InGaAl2Se6 (space group Cm) was studied in DFT-LDA, where its enthalpy of formation equals -0.6 eV per atom.
Cd2CuGeO4 (space group Cm) was studied in GGA-PBE, where its enthalpy of formation equals -0.9 eV per atom.
Within GGA-PBE, O7Sr3Zr2 (space group I4/mmm) is found to have an enthalpy of formation of -3.2 eV per atom.
Ni6Pd (space group Immm) was studied in PET-OMat-S (machine-learned potential), where its enthalpy of formation equals 0.0 eV per atom.
Ge3Mn2Sm2Tb (space group Cmcm) was studied in GGA-PBE, where its enthalpy of formation equals -0.6 eV per atom.
NdYAu2Bi4 (space group P4mm) was studied in MACE-MPA-0 (machine-learned potential), where its enthalpy of formation equals -0.6 eV per atom.
Ag2InMg (space group Fm-3m) was studied in r2SCAN+rVV10 (remark: doubtful: it includes the strain energy of another functional's geometry), where its enthalpy of formation equals -0.2 eV per atom.
Within PET-OMat-S (machine-learned potential), BHf6SiSn (space group P-6) is found to have an enthalpy of formation of -0.5 eV per atom.
N2TiZr (space group P-6m2) was studied in PW91, where its enthalpy of formation equals -1.9 eV per atom.
MgNaP (space group P6_3mc) was studied in r²SCAN, where its enthalpy of formation equals -0.6 eV per atom.
Co6MoNb (space group P-6m2) was studied in SevenNet-0 (machine-learned potential), where its enthalpy of formation equals -0.1 eV per atom.
WSi3C4 (space group P3m1) was studied in r2SCAN+rVV10 (remark: doubtful: it includes the strain energy of another functional's geometry), where its enthalpy of formation equals 0.0 eV per atom.
Within PBE+D3(BJ), B5InN3P3 (space group Amm2) is found to have an enthalpy of formation of 0.2 eV per atom.
NiGe (nickel germanide) (space group P6_3/mmc) was studied in GGA-PBE (remark: doubtful: it includes the strain energy of another functional's geometry), where its enthalpy of formation equals -0.3 eV per atom.
Within MS2, MoO6SiSn (space group R3) (remark: doubtful: it includes the strain energy of another functional's geometry) is found to have an enthalpy of formation of -2.0 eV per atom.
Within GGA-PBEsol, Pb2FeTaO6 (lead iron tantalate) (space group P4/mmm) (remark: not the ground state) is found to have an enthalpy of formation of -1.8 eV per atom.
Within GGA-PBE, CoCuPt (space group P3m1) (remark: not the ground state) is found to have an enthalpy of formation of 0.0 eV per atom.
ZrW3Si8 (space group Cm) was studied in GGA-PBEsol, where its enthalpy of formation equals -0.2 eV per atom.
Within GGA-PBEsol, MgCu2-type SrAl2 (space group Fd-3m) is found to have an enthalpy of formation of -0.3 eV per atom.
antiperovskite Ca3SnO (space group Pm-3m) was studied in GGA-PBEsol, where its enthalpy of formation equals -1.7 eV per atom.
Within PET-MAD-S 1.6 (machine-learned potential), Hg2SSe (space group P6_3mc) is found to have an enthalpy of formation of -0.2 eV per atom.
Within PBE+U, CoO5SbSr2 (space group Ima2) is found to have an enthalpy of formation of -2.3 eV per atom.
Within PET-OMAD-S (machine-learned potential), Mg5Se2Te3 (space group C2/m) is found to have an enthalpy of formation of -1.0 eV per atom.
AgAlCuPt (space group Pmmm) was studied in PET-OMat-S (machine-learned potential), where its enthalpy of formation equals -0.4 eV per atom.